Formula & Space group & Method & Maximum ρλ over the transport axes [×10⁻¹⁶ Ω m²] & Current spin polarisation P [%] \\
\hline
hexagonal Gd2Be2GeSi & P-6m2, No. 187 & r²SCAN & 32.6 & 44 \\